First-principles data

## tetragonal LuAgOTe (P4/nmm)
r²SCAN results
hole effective mass in the ab plane: 0.34 m0
hole effective mass along the c axis: 3.2 m0

## triclinic C₁₄H₁₂ClN₅ (P1̄)
r2SCAN+rVV10 results
hole eff. mass (8° from [11̄0]): 11 m0
hole eff. mass (8° from [110]): 19 m0

## monoclinic Tl₂LaTbSe₄ (P2/m)
r2SCAN+rVV10 results
effective hole mass along the ab-plane normal: 0.21 m0
hole effective mass along a: 0.46 m0
m*h,b: 0.46 m0

## Na2Mn2Cl7 (C2/m)
r2SCAN+U+rVV10 results
mh at 14° to [100]: 1.5 m0
m*h,b: 6.5 m0
hole effective mass at 14° from the normal to the ab plane: 7.9 m0

## PuP2O6F2 (C2/m)
r2SCAN+rVV10 results
m*h,b: 0.87 m0
mh* normal to the bc plane: 4.8 m0

## monoclinic TlTaOI₄ (C2)
r2SCAN+rVV10 results
m*h,b: 0.51 m0
hole effective mass at 7° from the normal to the ab plane: 0.73 m0
mh at 7° to [100]: 1.4 m0

## orthorhombic Cs₂SnTe₄ (Pnma)
r2SCAN+rVV10 results
hole effective mass along the c axis: 0.56 m0
hole effective mass along a: 3.2 m0
m*h,b: 4.6 m0

## rhombohedral Ra₂SbCl (R3̄m)
r2SCAN+rVV10 results
hole effective mass in the ab plane: 2.2 m0
hole effective mass along the c axis: 7.3 m0

## Cs3Rb2Br5 (C2/m)
r2SCAN+rVV10 results
hole effective mass at 20° from the normal to the ab plane: 4.2 m0
m*h,b: 4.7 m0
hole eff. mass (5° from [101̄]): 5.4 m0

## trigonal Cr₃SeI₆Br (P3m1)
r2SCAN+U+rVV10 results
hole effective mass in the ab plane: 1.3 m0
hole effective mass along the c axis: 7.8 m0

## trigonal TlNpMoO₆ (P3̄1c)
r²SCAN results
hole effective mass in the ab plane: 9.0 m0

## Cs4Br3Cl (Cmmm)
r2SCAN+rVV10 results
hole effective mass along the c axis: 5.0 m0
m*h,b: 6.0 m0
hole effective mass along a: 6.3 m0